Computed values

Calculations on rhombohedral HgAsP (space group R3m, no. 160) with PBEsol+D3(BJ) (remark: doubtful: it includes the strain energy of another functional's geometry) yield an energy of formation of 0.1 eV per atom.
With SevenNet-l3i5 (machine-learned potential), we obtain for Ti6IrCu (space group Pm-3) an energy of formation of -0.3 eV per atom.
Calculations on hexagonal CdAu5 (space group P-62m, no. 189) with OFR2 yield an energy of formation of -0.1 eV per atom.
Calculations on Ni4AuSn (space group C2/m) with DFT (r2SCAN) (remark: doubtful: it includes the strain energy of another functional's geometry) yield an energy of formation of 0.0 eV per atom.
With DFT (r2SCAN), we obtain for tetragonal Al4Cu2Fe (space group I4/mmm, no. 139) an energy of formation of -0.2 eV per atom.
With BLYP, we obtain for orthorhombic HfZnCu2S4 (space group Pmn21, no. 31) (remark: doubtful: it includes the strain energy of another functional's geometry) an energy of formation of -1.0 eV per atom.
With hybrid DFT (HSE06), we obtain for LaYGeN2O2 (space group P3m1) an energy of formation of -1.8 eV per atom.
Calculations on tetragonal Ni4MnY2P3 (space group P-4m2, no. 115) with DFT (LDA) (remark: doubtful: it includes the strain energy of another functional's geometry) yield an energy of formation of -0.9 eV per atom.
Calculations on orthorhombic Ga4Nb3 (space group Immm, no. 71) with hybrid DFT (HSE06) yield an energy of formation of -0.3 eV per atom.
With r2SCAN+D3(BJ), we obtain for trigonal VTi2S4Te2 (space group P3m1, no. 156) an energy of formation of -1.0 eV per atom.
Calculations on monoclinic AlMg2 (space group C2/c, no. 15) with PET-OMAD-S (machine-learned potential) yield an energy of formation of 0.0 eV per atom.
Calculations on trigonal AlGa5Sb3As3 (space group P3m1, no. 156) with hybrid DFT (HSE06) (remark: doubtful: it includes the strain energy of another functional's geometry) yield an energy of formation of -0.3 eV per atom.
With SevenNet-0 (machine-learned potential), we obtain for CoRu8 (space group I4/mmm) an energy of formation of 0.1 eV per atom.
With MACE-MPA-0 (machine-learned potential), we obtain for Ru2Mn (space group P-3m1) (remark: not the ground state) an energy of formation of 0.2 eV per atom.
With DFT (r2SCAN), we obtain for TiTa4W5 (space group P4/mmm) an energy of formation of 0.0 eV per atom.
Calculations on tetragonal SnAg2MgSe4 (space group I-42m, no. 121) with DFT (LDA) yield an energy of formation of -0.4 eV per atom.
Calculations on orthorhombic PdPt6Fe5 (space group Cmmm, no. 65) with DFT (PBEsol) yield an energy of formation of -0.2 eV per atom.
With DFT (r2SCAN), we obtain for triclinic C8H6CrSe4 (space group P-1, no. 2) (remark: doubtful: it includes the strain energy of another functional's geometry) an energy of formation of 0.4 eV per atom.
Calculations on hexagonal Co6BSn2 (space group P-62m, no. 189) with vdW-DF-cx (remark: doubtful: it includes the strain energy of another functional's geometry) yield an energy of formation of 0.0 eV per atom.
With LAK, we obtain for trigonal Sn2HfS2Se4 (space group P3m1, no. 156) (remark: doubtful: it includes the strain energy of another functional's geometry) an energy of formation of -0.8 eV per atom.
With DFT (PBEsol), we obtain for orthorhombic AlAu2Pd3 (space group Cmmm, no. 65) an energy of formation of -0.5 eV per atom.
With MACE-MPA-0 (machine-learned potential), we obtain for Ti3Sn (space group Pm-3m) an energy of formation of -0.3 eV per atom.
With MACE-MPA-0 (machine-learned potential), we obtain for tetragonal Pt7MnSi2 (space group I4/mmm, no. 139) an energy of formation of -0.6 eV per atom.
With PET-OMat-S (machine-learned potential), we obtain for trigonal B2NAs (space group P3m1, no. 156) (remark: doubtful: it includes the strain energy of another functional's geometry) an energy of formation of 0.3 eV per atom.
Calculations on tetragonal Ni2Rh5Hf (space group I4/mmm, no. 139) with DFT (r2SCAN) yield an energy of formation of -0.3 eV per atom.
With DFT (PBEsol), we obtain for monoclinic MoSr3O6 (space group P21/c, no. 14) an energy of formation of -2.7 eV per atom.
With DFT (PBEsol), we obtain for hexagonal Ba2KRbSb2 (space group P-6m2, no. 187) an energy of formation of -0.8 eV per atom.
Calculations on Pt2Au (space group Fd-3m) with DFT (PBEsol) yield an energy of formation of 0.2 eV per atom.
Calculations on orthorhombic AlZn2NaSe4 (space group Aem2, no. 39) with PET-OMAD-S (machine-learned potential) yield an energy of formation of -0.8 eV per atom.
Calculations on rhombohedral Zn4CsP3 (space group R-3m, no. 166) with MACE-MPA-0 (machine-learned potential) yield an energy of formation of -0.3 eV per atom.
Calculations on trigonal PbSi3CGe3 (space group P3m1, no. 156) with hybrid DFT (HSE06) (remark: doubtful: it includes the strain energy of another functional's geometry) yield an energy of formation of 0.3 eV per atom.
With optB88-vdW, we obtain for FeSi-type ZrSb (remark: doubtful: it includes the strain energy of another functional's geometry) an energy of formation of -0.6 eV per atom.